Calculated properties

## the reaction CH2NH* → CH2* + NH* on Al-terminated RuAl(100)
rev-vdW-DF2 results
remark: this method missed its lab check
reaction barrier measured from the adsorbed reactant: 1.42 eV
TS energy vs. gas-phase reactant: -0.33 eV

## gas-phase dissociative ionization e⁻ + Co(EtCp) → Co + EtCp⁺ + 2 e⁻
PBE0-D3(BJ)//ωB97X-D3(BJ) results
remark: not checked against measurements; a ground state's spin is unsure
thermodynamic threshold (T = 0 K): 10.51 eV

## amorphous Si3N4 with surface densities of 4.3 NH2 and 4.3 NH per nm², reaction Ru(tmm)(CO)3 → RuC7H6O3(NH2)* (in which the surface's Si-N bond parts, with what it took from the surface in brackets; Ru(tmm)(CO)3 = tricarbonyl(trimethylenemethane)ruthenium), surface cell area 1.16 nm², p = 10 Pa
transition-state theory on optB88-vdW//r²SCAN+rVV10 results
remark: r2SCAN+rVV10 missed its lab check on sticking probabilities; its edge-sharing tetrahedra may be unusually reactive; one patch of a glass that a learned potential made; the product can fall back, so it assumes a further step that takes 1 s; the slab has a lower form; with estimated vibrations
log₁₀ of the net reaction rate per surface site (s⁻¹) at 150 °C, side reactions ignored: -13.2
log₁₀ of the net reaction rate per surface site (s⁻¹) at 250 °C, side reactions ignored: -11.2
log₁₀ of the net reaction rate per surface site (s⁻¹) at 350 °C, side reactions ignored: -10.8
log₁₀ of the net reaction rate per surface site (s⁻¹) at 450 °C, side reactions ignored: -11.4

## polar orthorhombic (Pca21) ZrO2 with Si on 6.25% of the cation sites, epitaxial constraint: polar phase (111), biaxial strain 0%, orientation of lowest energy for this phase, 1 SQS, Zr30Si2O64
HSE06 on r²SCAN+rVV10 geometries results
remark: not checked against measurements
theoretical band-gap energy (counting any defect levels): 5.42 eV

## the reaction Al(CH3CH(CH2)CH3)3* → Al(CH3CH(CH2)CH3)2* + CH3CH(CH2)CH3* on Al/Ni-terminated NiAl(110) precovered with 12.2 Al per nm², 1.64 nm² cell
rev-vdW-DF2 results
remark: this method missed its lab check on clean surfaces' barriers
reaction barrier measured from the adsorbed reactant: 0.03 eV
TS energy vs. gas-phase reactant: -1.11 eV
transition-state destabilisation relative to the clean surface, both energies referenced to the gas (positive = less stable): 0.05 eV

## amorphous SiO2 with 4.1 OH per nm², tricarbonyl(1,3-cyclohexadiene)ruthenium adsorbed on a full inhibitor layer of trimethoxy(propyl)silane (bound by Si(nPr)(OMe)3 + H* → SiC5H13O2* + CH4O; 2.8 per nm²), 1.45 nm² cell, gas at 10 Pa
transition-state theory on optB88-vdW//r²SCAN+rVV10 results
remark: not checked against measurements; one patch of a glass that a learned potential made; the slab has a lower form; with estimated vibrations
log10 of the equilibrium fractional coverage of the molecular (non-dissociated) precursor state at 250 °C, ignoring its reactions: -7.5

## a single Cu adatom on Ir(111) with a quarter monolayer of Cl
RPBE results
remark: the same calculation in r2SCAN+rVV10 missed its lab check on metal adatoms; the adatom is metastable, as it's lower once it enters or rearranges the surface; the added element's arrangement is assumed
adatom adsorption energy, E_ads = E(slab+atom) − E(slab) − E(atom): -3.384 eV

## gaseous GeOF, name: fluorooxogermanium
CCSD(T)//ωB97X-D3(BJ) results
remark: not checked against measurements
vertical IP: 11.27 eV
IE_ad: 10.14 eV
VEA: 3.24 eV
EA_ad: 3.41 eV
first VDE of the corresponding monoanion: 3.65 eV

## dissociative electron capture by gaseous FeH2 to give FeH + H⁻
B2GP-PLYP-D3(BJ)//ωB97X-D3(BJ) results
remark: not checked against measurements; spin-contaminated
thermodynamic threshold (T = 0 K): 2.56 eV

## the reaction MoCl* → Mo* + Cl* on Mo(321) precovered with 7.2 Cl per nm², 1.11 nm² cell
harmonic transition-state theory on optB88-vdW//rev-vdW-DF2 results
remark: the same calculation in rev-vdW-DF2 missed its lab check on clean surfaces' barriers; the layer rearranges into a higher form than its reference, and a lower one may exist; an adsorbed state may be short-lived; the barrier may be far too high, as the path may not begin at the reactant's lowest pose; the saddle has no imaginary mode on a rigid slab; may be too fast, as any rise to the separated fragments isn't counted
log10(k_f/s⁻¹) at 200 °C: 2.5
log10(k_f/s⁻¹) at 300 °C: 4.3
log10(k_f/s⁻¹) at 400 °C: 5.5

## reaction Rh(CH2CHCH2)3(g) + 51/2 H2O2(g) → Rh(s) + 9 CO2(g) + 33 H2O(g)
r²SCAN+rVV10//rev-vdW-DF2 results
remark: this method missed its lab check, putting depositions too far uphill
ΔE_el for the reaction: -83.14 eV
free energy change of the reaction at 200 °C, 1 bar of each gas: -93.58 eV
free energy change of the reaction at 300 °C, 1 bar of each gas: -95.65 eV
free energy change of the reaction at 400 °C, 1 bar of each gas: -97.66 eV

## calcium-substituted zincblende Al0.75Sc0.25N with a cation-site dopant fraction of 12.5% balanced by vacancies at 4.17% of the nitrogen positions, σ = 0, single SQS configuration, Al30Sc12Ca6N46
HSE06 on r²SCAN+rVV10 geometries results
remark: not checked against measurements
ΔE_VBM with respect to the wurtzite phase (aligned at anion sites): -0.11 eV
LUMO level relative to the wurtzite phase's LUMO, aligned at the anions: 0.25 eV

## polar o-phase (Pca21) HfO2 (111) film with 5 layers of metal ions and vacuum on both sides, polar axis [001], positive face: F⁻ added, negative face: O → F, 2 each per 45 Å²
r²SCAN+rVV10 results
remark: not checked against measurements
ratio of mid-film to bulk polar displacement along the bulk polar direction: 198 %
magnitude of the in-plane cation–anion polar displacement at the film center: 0.465 Å
cation off-centering with respect to the anion sublattice in the middle of the film, toward the positive face: 0.326 Å

## isolated neutral O–P diatomic system, zero of energy at infinitely separated atoms, lowest electronic state obtained
scalar-relativistic LDA results
remark: not checked against measurements
interatomic potential at 0.8 Å: 65.66 eV
interatomic potential at 0.9 Å: 32.20 eV
interatomic potential at 1 Å: 12.91 eV
interatomic potential at 1.1 Å: 2.136 eV
interatomic potential at 1.2 Å: -3.632 eV
interatomic potential at 1.3 Å: -6.481 eV

## isolated neutral C–Y diatomic system, zero of energy at infinitely separated atoms, lowest electronic state obtained
scalar-relativistic PBE0 results
remark: not checked against measurements
interatomic potential at 1.5 Å: -0.817 eV
interatomic potential at 1.6 Å: -2.233 eV

## clean GaN(000-1)-2×2 with Ga adatoms, neutral O atom on N's site, 1.05 nm² cell
r²SCAN+rVV10 results
remark: this method missed its lab check; the polar slab has an unscreened field; the reference has a trapped carrier, so it depends on that one's depth
segregation energy from the fifth atomic layer to the top atomic layer (a threefold site) (negative if favourable): -1.08 eV

## c-indium oxide, point defect Zn_In, Wyckoff position 24d, coordinated by 6 O at an average distance of 2.19 Å
r²SCAN with HSE06 band edges results
remark: this method missed its lab check on levels
zero-phonon line for electron capture in charge state 0: 1.32 eV
d_FC (electron capture, initial charge state 0): 0.51 eV
mean phonon energy ħω for electron capture at q = 0: 59 meV
lower bound to the Huang-Rhys S factor for electron capture at a centre in charge state 0: 8.7
classical barrier for nonradiative electron capture in the 0 charge state: 0.32 eV
PL band width W(300 K) for electron capture by the 0 state: 0.45 eV

## gaseous AlCl2, name: aluminium dichloride
CCSD(T)//ωB97X-D3(BJ) results
IE_ad: 7.82 eV

## an O vacancy in amorphous In-Ga-Zn oxide (In:Ga:Zn = 1:2:1), 171-atom sample no. 1
DD-PBE0 results
remark: a learned potential made the glass; not checked against measurements
percolation barrier for migration, referenced to the deepest site, charge +2: 1.56 eV

## N occupying the oxygen site in amorphous 2:1:3 In-Ga-Zn oxide, at an O site originally bonded to Ga at 1.86 Å, Zn at 1.95 Å, Ga at 1.95 Å
HSE06 results
remark: a learned potential made the glass; not checked against measurements, and a related check on crystals missed; a single hole may be bound too weakly; one site in one model
effective two-electron correlation energy (U_eff): -0.63 eV

## mono-H-terminated Si(111), one H per top-layer Si, etch step (*Si)GeH(OH)2 + HF(g) → *SiH + GeHF(OH)2(g) (HF breaking the last Ge-Si back bond), surface unit cell of 1.15 nm²
transition-state theory on ωB97M-V//r²SCAN+rVV10 results
remark: r2SCAN+rVV10 missed its lab check on barriers
log10 of the rate in s⁻¹ at which a free site reacts over the barrier with the gas at 1 Torr, 25 °C: -23.8
log10 of the rate in s⁻¹ at which a free site reacts over the barrier with the gas at 1 Torr, 250 °C: -12.5
log10 of the rate in s⁻¹ at which a free site reacts over the barrier with the gas at 1 Torr, 600 °C: -6.5
log10 k (k in s⁻¹) at 25 °C, starting from the adsorbed state: -20.7
log10 k (k in s⁻¹) at 250 °C, starting from the adsorbed state: -6.4
log10 k (k in s⁻¹) at 600 °C, starting from the adsorbed state: 1.3

## Si(OH)3–OSi(OH)F2 + H2O (aqueous Si–O cleavage, SiO2 cluster model), +3 explicit H2O, pure H2O, associative
PBE0-D3(BJ)/SMD//B3LYP-D4 results
remark: this method missed its lab check
ΔG of the reactant complex vs. separated reactants (25 °C): -7.5 kJ mol⁻¹
ΔG of the adduct intermediate with respect to the separate reactants at 25 °C: 62.0 kJ mol⁻¹
Gibbs free energy of the product complex relative to the separated reactants at 25 °C: 4.6 kJ mol⁻¹

## gas-phase dissociation ZnMe(OEt)⁻ → Zn(OEt)⁻ + CH3
ωB97M-V//ωB97X-D3(BJ) results
remark: not checked against measurements; the ion is at best metastable
energy of dissociation at 0 K: 1.37 eV

## AlN(10-10), with one NH2 on each top Al and one H on each top N, reaction N-AlMe(OiPr)* + NH2 → N-AlMe(OCMe2)* + NH3 (hydrogen abstraction by a radical; following N-H* + AlMe2(OiPr) → N-AlMe(OiPr)* + CH4; the grafted Al is bonded to one N and one NH2 of the surface), 0.93 nm² cell
HSE06-D3(BJ)//r²SCAN+rVV10 results
remark: not checked against measurements
final-state energy with the by-product desorbed, referenced to the isolated reactants: -0.80 eV
reaction energy from isolated reactants to adsorbed products (before desorption): -1.06 eV
desorption energy of the gaseous byproduct: 0.26 eV

## amorphous InGaZnO_x (In/Ga/Zn molar ratio 1/3/6), Zn atom (neighbours O at 1.94, 1.97 and 2.04 Å; H at 1.69 Å; nearest metal Zn at 2.92 Å; 1.69 Å from the defect) at interstitial H (charge -1; as H on metal; nearest metals Zn at 1.7 Å, Zn at 1.7 Å, Ga at 2.6 Å, Zn at 2.7 Å and Ga at 3.0 Å)
LAK ΔSCF on r²SCAN geometries results
remark: not checked against measurements; a learned potential made the glass; usually not the lowest form at this charge; without the cell's charged background, about 0.2 eV higher per unit of positive charge
zinc 2p core-level binding energy minus its mean value in the film without defects: -0.12 eV

## Pca2₁ ZrO2 with 9.38% Pb on cation sites, compensated by vacancies on 4.69% of O sites, fully relaxed, one Zr29Pb3O61 special quasirandom structure (SQS), single-domain, x_1 along the long axis and x_3 along P, with P referenced to fluorite
r²SCAN results
remark: not checked against measurements
piezoelectric coefficient e33: -1.60 C m⁻²
piezoelectric coefficient e31: -1.90 C m⁻²
piezoelectric coefficient e32: -2.68 C m⁻²
piezoelectric coefficient e15: -0.36 C m⁻²
piezoelectric coefficient e24: 0.60 C m⁻²

## amorphous InGaZnO4 with one added Sc atom, charge state +3, averaged over cells
r²SCAN results
remark: not checked against measurements; a learned potential made the glass; a lower path may be missing
effective migration barrier over 10 Å, measured from the lowest site: 3.10 eV

## cubic gallium arsenide [F-43m, cubic], 90° Shockley partial dislocation, Burgers vector 1/6⟨112⟩, line along ⟨110⟩, glide plane (111), core structure: glide set, with the double-period reconstruction, dipole array with cores 20 Å apart
dielectric-dependent r²SCAN hybrid on r²SCAN geometries results
remark: not checked against measurements
total energy per unit length of dislocation line, E_core + E_el + E_SF, As/Ga core average: 0.575 eV/Å

## cubic zinc-blende Ga0.75Sc0.25N with 2.08% of the cations substituted by B, σ = 0, single SQS configuration, Ga35Sc12BN48
r²SCAN+rVV10 results
N effective coordination number: 3.8
mean bond distance of N to its bonded neighbours: 1.961 Å

## orthorhombic iridium monosilicide [Pnma, orthorhombic], 0.2 at.% Si-rich
PBEsol + dilute-defect thermodynamics results
remark: the same calculation in r2SCAN missed its lab check on diffusion in compounds; the perfect crystal would probably distort at 0 K; a lower path may exist; the crystal distorts easily, so it may depend on the cell; may not be converged with the cell's size
total effective barrier to diffusion via V_Ir in the a direction at 300 °C, formation and migration included: 3.06 eV
total effective barrier to diffusion via V_Si in the a direction at 300 °C, formation and migration included: 5.20 eV
apparent a-axis diffusion activation energy at 300 °C, Ir antisite–vacancy complex mechanism, formation plus migration: 9.80 eV
apparent a-axis diffusion activation energy at 300 °C, Si antisite–vacancy complex mechanism, formation plus migration: 3.31 eV
effective diffusion activation energy parallel to a at 300 °C, divacancy mechanism, including formation and migration terms: 5.17 eV
Q_eff (E_f + E_m) for diffusion via Ir interstitials, ∥ a, 300 °C: 5.59 eV

## SiHN(C(CH3)(NCH(CH3)2))(CH(CH3)2) adsorbed on Ni/Si-terminated NiSi(010) (axes b < a < c)
r²SCAN+rVV10//rev-vdW-DF2 results
remark: the same calculation in rev-vdW-DF2 missed its lab check
formation energy with CH4(g), NH3(g), SiH4(g) and H2(g) as reference species: 4.94 eV

## amorphous GaZnO_x (Ga/Zn = 1/5), Zn atom (bonded to 4 O; 3.59 Å from the defect) at an O vacancy (charge +2; the missing O was bonded to 1 Ga and 3 Zn; nearest metals Zn at 2.1 Å, Zn at 2.2 Å, Zn at 2.3 Å, Ga at 2.4 Å and Zn at 3.5 Å)
r²SCAN results
remark: not checked against measurements; a learned potential made the glass; includes a lasting rearrangement of the glass; without the cell's charged background, about 0.2 eV higher per unit of positive charge; with the core hole its sign may differ
Zn 1s binding energy shift in the initial-state approximation, relative to the Zn mean in the pristine film: -0.11 eV
initial-state Zn 1s core-level binding energy shift relative to the same atom in the defect-free structure: 0.19 eV